First-principles data

According to PET-OMat-S (machine-learned potential), a neutral Ni vacancy in SrPdNiSb2 [P4/nmm] (30-atom cell, from the pure elements) has a formation energy E_f of 0.18 eV. At the PBEsol+D3 level, a neutral cadmium self-interstitial in Cd4Zn3S6Se [R3m, No. 160] (42-atom cell, μ_i = μ_i(pure element)) (remark: doubtful: it includes the strain energy of another functional's geometry) shows a formation energy E_f of 1.79 eV. At the r²SCAN+SOC level, a neutral gold antisite on the germanium site (site 2 of 3) in Ca2Ir3AuGe4 [P-4m2, No. 115] (30-atom cell, μ_i = μ_i(pure element)) (remark: doubtful: it includes the strain energy of another functional's geometry) shows a formation energy E_f of 1.32 eV. According to r²SCAN-L, a neutral Mo vacancy (site 2 of 3) in Nb6Mo5Co [C2/m] (24-atom cell, from the pure elements) (remark: doubtful: it includes the strain energy of another functional's geometry) has a formation energy E_f of 2.74 eV. At the rev-vdW-DF2 level, a neutral Pt vacancy (site 2 of 3) in ZrPt3S2Se6 [P3m1] (36-atom cell, from the pure elements) shows a formation energy E_f of 3.41 eV. According to PBEsol, a neutral boron antisite on the arsenic site (site 1 of 2) in B3N2As [P3m1, No. 156] (48-atom cell, μ_i = μ_i(pure element)) has a formation energy E_f of -3.22 eV. According to SevenNet-0 (machine-learned potential), a neutral oxygen vacancy defect (next to 2 Ru) in Sr3TiRuO7 [I4mm, No. 107] (48-atom cell, μ_i = μ_i(pure element)) has a formation energy E_f of 3.33 eV. According to LDA, a neutral bismuth vacancy defect in CaCu2Bi2O4Se2 [I4/mmm, No. 139] (33-atom cell, μ_i = μ_i(pure element)) (remark: doubtful: it includes the strain energy of another functional's geometry) has a formation energy E_f of 7.17 eV. At the r2SCAN level, neutral carbon in an interstitial position in Mg3HfPd4 [I4/mmm, No. 139] (32-atom cell, μ_i = μ_i(pure element)) shows a formation energy E_f of 1.93 eV. At the rVV10 level, a neutral tungsten vacancy defect (next to 4 S and 2 Se) in TaW3S4Se4 [Imm2, No. 44] (24-atom cell, μ_i = μ_i(pure element)) shows a formation energy E_f of 3.66 eV. At the r²SCAN+SOC level, a neutral silicon antisite on the antimony site in Zr6SiSb2 [P31m, No. 157] (27-atom cell, μ_i = μ_i(pure element)) (remark: doubtful: it includes the strain energy of another functional's geometry) shows a formation energy E_f of 0.16 eV. At the r2SCAN level, a neutral calcium vacancy defect in SrCaPt [F-43m, No. 216] (48-atom cell, μ_i = μ_i(pure element)) (remark: doubtful) shows a formation energy E_f of 0.79 eV. According to r2SCAN, a neutral hafnium vacancy defect in ScHfAl4 [F-43m, No. 216] (48-atom cell, μ_i = μ_i(pure element)) has a formation energy E_f of 2.56 eV. At the HSE06 level, a neutral silicon self-interstitial in ordered Sn0.5Ge0.5Si2N4 [I-4, No. 82] (56-atom cell, μ_i = μ_i(pure element)) (remark: doubtful: two programs disagree under PBEsol) shows a formation energy E_f of 5.85 eV. At the r2SCAN level, a neutral phosphorus vacancy defect (5-fold site) in Ca2Ni4ZnP3 [P-4m2, No. 115] (30-atom cell, μ_i = μ_i(pure element)) shows a formation energy E_f of 3.33 eV. According to PBEsol, a neutral indium antisite on the scandium site (12-fold site) in Sc5InAl2 [I4/mcm, No. 140] (32-atom cell, μ_i = μ_i(pure element)) has a formation energy E_f of 0.29 eV. According to MS1, a neutral silver vacancy defect (site 1 of 2) in MgAg6Al [P4/mmm, No. 123] (32-atom cell, μ_i = μ_i(pure element)) (remark: doubtful: it includes the strain energy of another functional's geometry) has a formation energy E_f of 0.96 eV. According to r2SCAN, a neutral Pt-on-Te antisite in Sc6PtTe2 [P31m] (27-atom cell, from the pure elements) has a formation energy E_f of 0.65 eV. At the PET-OMat-S (machine-learned potential) level, a neutral Cu vacancy (next to 4 In and 8 Ni) in Ni5Cu3In4 [P2/m] (24-atom cell, from the pure elements) shows a formation energy E_f of 0.87 eV. At the r2SCAN level, a neutral Sn vacancy (site 1 of 4) in Sn4Ge4SeTe7 [P1] (32-atom cell, from the pure elements) shows a formation energy E_f of 0.55 eV. According to PET-OMAD-S (machine-learned potential), a neutral Ta-on-Sn antisite in Ta3Sn [P4/mmm] (32-atom cell, Ta-rich) has a formation energy E_f of 0.27 eV. According to HSE06, a neutral Sn-on-Ti antisite in WTi2SnS8 [C2/m] (36-atom cell, from the pure elements) (remark: doubtful: it includes the strain energy of another functional's geometry) has a formation energy E_f of 3.19 eV. At the r2SCAN level, a neutral Pt vacancy (9-fold site) in LaPt3Sb [I4mm] (25-atom cell, from the pure elements) shows a formation energy E_f of 1.77 eV. At the OFR2 level, a neutral iridium vacancy defect in IrRhCuSi [F-43m, No. 216] (32-atom cell, μ_i = μ_i(pure element)) (remark: doubtful: it includes the strain energy of another functional's geometry) shows a formation energy E_f of 0.94 eV.